First-principles data

Task: estimate the rev-vdW-DF2 result for Ta(NH2)(HF)F3 adsorbed on N-terminated ε-TaN(10-11).
Answer: Ta–N bond distance in the adsorbate 2.14 Å and maximum N–H bond distance in the adsorbate 1.03 Å